DFT results

| Crystal | Case | Functional | Remark | Depth of the (+1/-1) level below the conduction band edge with each charge state at its most stable site and only the hydride counted at -1 [eV] | E<sub>CBM</sub> − ε(+1/-1), each charge state in its own ground-state site [eV] |
|---|---|---|---|---|---|
| interstitial H in amorphous InGaZnO4 (cooled at 3 K/ps) | 168-atom sample no. 8 | HSE06 (relaxed in HSE06) | a learned potential made the glass; not checked against measurements; the RPA puts such levels lower in energy | -0.77 | -0.74 |